DFT results

| Formula | Symmetry | System | Method | Remark | Result |
|---|---|---|---|---|---|
| Hf₂Co₂Au (100) surface | P4/mbm, no. 127 | film 6.9 angstroms in thickness | GGA-PBEsol | - | E_vac − EF 3.78 eV |
| TaRu₆Ga₅ (010) surface | Cmmm, no. 65 | film 19.2 angstroms in thickness | GGA-PBEsol | - | electronic DOS in a window of about ±0.2 eV centered on the Fermi energy 0.767 states/eV per atom |
| NbW3S3Se5 | P3m1 | N substituting for S (site 1 of 3), 1 in 9 | PET-OMat-S (machine-learned potential) | doubtful: it includes the strain energy of another functional's geometry | ΔE_sub 1.83 eV |
| Sc₂MnNiO₆ | P2₁/c, no. 14 | - | HSE | not the ground state | shortest interatomic distance 1.863 angstrom |
| HfNiP | Pnma, no. 62 | Nb replacing Hf, on 1 of 8 sublattice sites | r²SCAN | - | a-axis length 6.257 angstrom; cell parameter along the b axis 3.674 angstrom; c lattice constant 7.093 angstrom; average nearest-neighbor distance at the 11-coordinate dopant site 2.752 angstrom; volume change per atom -0.786 % |
| In₆Ga₂Te₃Se₅ | P3m1, no. 156 | neutral In vacancy defect (site 3 of 6), 48-atom simulation cell | HISS | - | maximum site-projected spin moment 0.098 μB |
| CaNi2P4 | Fddd | - | HSE | - | electronic DOS in a window of about ±0.4 eV centered on the Fermi energy 0.258 states/eV per atom |
| La₂GaTe (112̄0) surface | R3̄m, no. 166 | film 8.6 angstroms in thickness | r2SCAN+SOC | - | electronic DOS in a window of about ±0.2 eV centered on the Fermi energy 0.706 states/eV per atom |
| TaAg₃Pt₅ | Imm2, no. 44 | - | PET-OMAD-S (machine-learned potential) | - | Voigt–Reuss–Hill shear modulus 68.22 GPa; Hill Young's modulus EH 184.2 GPa; maximum zone-centre phonon frequency ω_max of the modelled cell 189.6 cm^-1; ν (Hill average) 0.350; polycrystalline longitudinal sound velocity 4.113 km s⁻¹; polycrystalline shear wave velocity 1.975 km s⁻¹ |
| RbAgH2Br4 | I222 | O substituting for Br, 1 in 16 | TM | - | calculated largest eigenvalue gap in the neighborhood of the Fermi level 2.526 eV; calculated E_LUMO − E_HOMO 0.490 eV |
| Mn₆FeCo | P4/mmm, no. 123 | - | PBEsol+DMFT | - | maximum PM-phase persistent d-shell moment 0.708 μB; largest instantaneous d-shell magnetic moment 2.166 μB |
| La2YLu3O9 | P3m1 | S substituting for O (site 7 of 9), 2.78% S | GGA-PBEsol | - | calculated largest eigenvalue gap in the neighborhood of the Fermi level 3.320 eV; calculated E_LUMO − E_HOMO 3.320 eV |
| Mg₄PdZn₂ (0001) surface | R3̄m, no. 166 | film 7.2 angstroms in thickness | HISS | doubtful | electronic DOS in a window of about ±0.2 eV centered on the Fermi energy 0.283 states/eV per atom |
| SnGe2SiO8 | P2/m | neutral Ge vacancy, 48-atom cell | r²SCAN | - | average outward relaxation of the first-neighbor shell around the defect 0.091 angstrom; max. displacement of host atoms 0.136 angstrom |
| Fe₄Co₅Ni₇ | P2/m, no. 10 | Cr replacing Fe (site 4 of 4), on 1 of 8 sublattice sites | GGA-PBEsol | doubtful | ΔE_sub 0.51 eV |
| Zr₅Te₆ | P3̄m1, no. 164 | Cl replacing Te (site 1 of 3), on 1 of 18 sublattice sites | LDA | - | electronic DOS in a window of about ±0.4 eV centered on the Fermi energy 0.641 states/eV per atom |